formula; space group; system; theory; remark; result
MnPdPt2; I4/mmm; -; r2SCAN; -; "EFG V_zz (Pt) 2.08 ×10²¹ V/m²; η_Q(Pt) 0.00"
Ga2AuHf2; P4/mbm; -; r2SCAN; -; "magnitude of C_Q(Au) 84.9 MHz; highest nuclear quadrupole resonance frequency of gold 42.4 MHz"
Bi2Ca2Sr2S; I4/mmm; -; HSE06 + SOC; -; undoped Seebeck coefficient at 900 K -65 μV K⁻¹
cubic Laves phase Ir2Yb; -; -; r2SCAN; -; "imaginary part of the interband dielectric function at 0.5 eV 73; imaginary part of the interband dielectric function at 0.75 eV 55; imaginary part of the interband dielectric function at 1 eV 55; imaginary part of the interband dielectric function at 1.25 eV 58; imaginary part of the interband dielectric function at 1.5 eV 52; imaginary part of the interband dielectric function at 2 eV 39"
MgBaAsF; P4/nmm; chromium-on-magnesium substitution; DD-RSH-CAM; -; "E(+2/+1) - E_VBM 0.03 eV; E_CBM - E(+2/+1) 2.60 eV; E(+1/0) - E_VBM 0.46 eV; donor ionization energy (+1/0) 2.17 eV; acceptor ionization energy (0/-1) 1.75 eV; E_CBM - E(0/-1) 0.88 eV"
MnOF2; P-1; -; r2SCAN+U+rVV10 shifted to the HSE06 gap; -; "long-wavelength refractive index 1.43; electronic part of the relative permittivity (ε_el) 2.05; refractive index at a wavelength of 589 nm 1.45; long-wavelength Δn 0.103; birefringence (λ = 589 nm) 0.107; Abbe's number 45"
HgCs3H5; I4/mcm; -; r2SCAN; -; "EFG V_zz (Hg) -4.03 ×10²¹ V/m²; η_Q(Hg) 0.00; magnitude of C_Q(Hg) 37.7 MHz; highest nuclear quadrupole resonance frequency of mercury 18.8 MHz"
AlOs2V2; I4/mmm; -; r2SCAN; -; "EFG V_zz (Os) -3.90 ×10²¹ V/m²; η_Q(Os) 0.00"
CoMnGe; P4/nmm; -; r2SCAN + SOC; -; "magnetocrystalline anisotropy constant -0.24 MJ/m³; magneto-crystalline anisotropy energy E_MCA -0.062 meV per magnetic atom"
NdKTe4; P4/nbm; -; r2SCAN+rVV10 and r2SCAN; -; electron effective mass including polaronic renormalisation 0.55 m₀
R-3m Bi(01-12) on I-42d SiO2(101); -; -; r2SCAN+rVV10; -; "smallest cross-interface atomic separation 3.50 Å; potential step due to the interface dipole 0.06 eV"
BiTeI/Cu2WS4 bilayer; -; -; r2SCAN+rVV10; -; interface dipole barrier -0.021 eV
spinel Sn3N4; Fd-3m; niobium-on-tin substitution, site 8a at 0.12 0.12 0.12, in equilibrium with the phases into which the crystal would decompose; r2SCAN with HSE06 band edges; further charges may be stable; formation energy with the Fermi level at midgap -0.73 eV
LaRh2IrB; P4/mmm; -; r2SCAN; -; η_Q(Rh) 0.11
tetragonal NbDyO4; -; native niobium interstitial, in the growth that favours it most; r2SCAN with HSE06 band edges; -; formation energy with the Fermi level at midgap 0.01 eV
ZnGe(As0.625P0.375)2; I-42d; random substitutional alloy; HSE06; -; calculated bandgap bowing coefficient b 0.19 eV